Calculated properties

We ran DFT (PBEsol) on a neutral vacant vanadium site in CsCl-type VMn (Mn-rich case, periodic cell with 32 atoms) (remark: doubtful: it includes the strain energy of another functional's geometry) and found that its formation enthalpy is 3.44 eV.

We ran DFT-LDA on the (0 0 1) surface of NiAl$_{5}$ in P2/m, monoclinic (19.4 Å thick film) and found that its theoretical band gap E$_{g}$ is 0.00 eV.

We ran DFT (PBEsol) on the (0 1 0) surface of K$_{2}$PdO$_{2}$ in Immm, orthorhombic (5.3 Å thick film) (remark: doubtful: the gap is so narrow that the bands may be crossed or inverted) and found that its theoretical smallest valence-to-conduction band gap at the same k-point is 0.165 eV.

We ran SevenNet-0 (machine-learned potential) on a neutral vacant Ni site in L12 Ni$_{3}$Si (Si-rich case, periodic cell with 32 atoms) and found that its formation enthalpy is 0.18 eV.